Simulation summary

With r2SCAN, we obtain for a Li–Be defect pair (Li_i–Be_Ga) in hexagonal GaN (charge 0, atom: Be with 4 N at 1.70 to 1.97 Å and 1 Li at 2.10 Å, part of the defect) a ground-state partial charge on beryllium from Bader analysis of 1.70 e.